Zr2NiAu3 (P4mm); DFT-PBEsol; formation energy from the elements: -0.60 eV per atom
CoSb2O6 (P-31m); DFT-HSE06; net magnetic moment μ: 0.33 μB per atom
Ti5Rh4Pt (P4/mmm); DFT-r2SCAN; volume: 14.9 Å³ per atom
IrPt2CoAl4 (Cmmm, orthorhombic); SG4; density of states within about 0.2 eV of the Fermi energy: 0.291 states/eV per atom
TiV2Mo (Immm, orthorhombic), at the lattice parameters of TiV2Cr; MACE-MPA-0 (machine-learned potential); G_VRH: 39.99 GPa; isotropic Young's modulus in the Voigt–Reuss–Hill (VRH) scheme: 113.8 GPa; ν_VRH: 0.423; polycrystalline longitudinal sound velocity: 6.348 km s⁻¹; polycrystalline shear wave velocity: 2.317 km s⁻¹; elastic Debye temperature θD: 327.4 K
Li4UO5 (I4/m, tetragonal), +2.25% (001) biaxial strain, out-of-plane dimension fixed; DFT-r2SCAN; static relative permittivity: 17.9
MgZr3O (Cmcm); PET-MAD-S 1.6 (machine-learned potential); volume: 18.5 Å³ per atom
Mn3Fe4 (I4/mmm, tetragonal); PBEsol+DMFT; largest long-lived d-shell local moment in the paramagnetic state: 1.683 μ_B; maximum equal-time d-shell moment: 2.551 μ_B
AgBaCoH6 (F-43m, cubic); DFT-HSE06; theoretical density: 5.117 g/cm^3; mean nearest-neighbour distance: 1.785 Å; length of lattice vector a: 7.384 Å; average distance from the Ag site to its 12 nearest neighbors: 2.628 Å
Rb2Mn3O4 (C2/c, monoclinic); PBE+U; maximum spin magnetic moment on a single atom: 4.510 μ_B
BaTaCoO6 (P312, trigonal), spiral order, spins rotating in 120° steps; optB86b-vdW; maximum spin magnetic moment on a single atom: 1.186 μ_B; energy referenced to the solution from a parallel initial spin alignment: 62.21 meV per Co atom
Cs2MnCl5Br (I4mm, tetragonal), all spins aligned parallel; DFT-r2SCAN; volume: 30.5 Å³ per atom
C5H10N2Te2 (C2/c, monoclinic), under 2 GPa pressure; HSE06+D3(BJ); computed lowest direct band-gap energy E_dir: 2.085 eV; harmonic mean of the directional hole effective masses: 0.755 m_0
Ta2Mn3Al (Cmmm, orthorhombic), biaxial ε∥ = +2.4%, (001) plane; DFT-PBEsol; d_max from Al to its first coordination shell: 2.998 Å; (001) out-of-plane strain: -1.689 %
InYAl (P-62m, hexagonal); DFT-PBEsol; formation energy from the elements: -0.43 eV per atom
NpIr2Si2 (P4/nmm, tetragonal), +2.25% uniaxial deformation along [001]; r²SCAN+SOC (remark: not the ground state); density of states within about 0.2 eV of the Fermi energy: 0.619 states/eV per atom; maximum spin magnetic moment on a single atom: 3.317 μ_B; maximum absolute site-resolved orbital moment m_orb: 2.280 μ_B
SnTa2Te5Se (Cm); r²SCAN+rVV10; density of states within about 0.2 eV of the Fermi energy: 0.365 states/eV per atom
Ag8CuBi3 (P3m1, trigonal); DFT-r2SCAN; formation energy from the elements: 0.23 eV per atom
C12H4F4Cl2Se2 (P-1, triclinic), -1% uniaxial deformation along [010]; PET-MAD-S 1.6+D3(BJ) (machine-learned potential); volume: 13.4 Å³ per atom
CoCuAl (I4mm), +1.5% uniaxial strain along [100]; DFT-PBEsol; density of states within about 0.2 eV of the Fermi energy: 0.502 states/eV per atom; average Fermi velocity: 3.721 10⁵ m/s
TaMoRuCo4Rh (Amm2); DFT-r2SCAN; density of states within about 0.2 eV of the Fermi energy: 0.720 states/eV per atom
W2NbAl5 (I4/mmm, tetragonal), at the lattice parameters of Ti2NbAl5; DFT-r2SCAN; mean nearest-neighbour distance: 2.779 Å; average distance from the W site to its 12 nearest neighbors: 2.802 Å
Co3PtCu (R3m, rhombohedral), under 2.5 GPa pressure; PBEsol+DMFT; largest long-lived d-shell local moment in the paramagnetic state: 1.307 μ_B; maximum equal-time d-shell moment: 1.784 μ_B; quasi-particle mass in units of the bare band mass: 3.047
W3MoS8 (Imm2); optB86b-vdW (remark: doubtful); CBM effective mass: 0.58 m_0